First-principles data

La₃AcRu (C2/m) / DFT (r2SCAN) / calculated fundamental gap including spin–orbit effects 0.00 eV
Pt₃Cu₂Ag (P-3m1) / DFT (r2SCAN) / modulus of rigidity 71.3 GPa / elastic modulus 192 GPa / Poisson ratio 0.34 / ρ_calc 15.7 g/cm3 / bulk modulus 203 GPa / A^U 1.1
NaTcBr₅ (C2/c) / r2SCAN+rVV10 / magnitude of the Tc quadrupole coupling constant 28.8 MHz / highest-frequency Tc NQR line 4.71 MHz
K2Li2CeSe4 (C2/m) / r2SCAN+rVV10 / Bader partial charge averaged over K sites 0.81 e / Bader partial charge averaged over Li sites 0.87 e / Bader partial charge averaged over Ce sites 1.84 e / Bader partial charge averaged over Se sites -1.30 e
Sc₅Ag (P4/mmm) / DFT (r2SCAN) / reflectance at 450 nm 46 % / reflectance at 550 nm 50 % / reflectance at 633 nm 49 % / reflectance at 650 nm 50 %
Y₄Bi₃Te (I4/mmm) / r2SCAN+rVV10 / shortest Y–Bi bond length 3.10 angstrom / shortest Y–Te bond length 3.13 angstrom
FrAuBr₄ (P2₁/c) / r2SCAN+rVV10 / average QTAIM atomic volume of Fr 41.8 Å³ / average QTAIM atomic volume of Au 24.3 Å³ / average QTAIM atomic volume of Br 37.3 Å³
K₂SBr₂Cl₄ (I4/m) / r2SCAN+rVV10 shifted to the HSE06 gap / static refractive index n(0) 2.28 / electronic dielectric constant 5.20 / n at 589 nm 2.57 / double refraction at long wavelengths 0.248 / double refraction for 589 nm light 0.464 / direct absorption onset at α = 1 μm⁻¹ 2.73 eV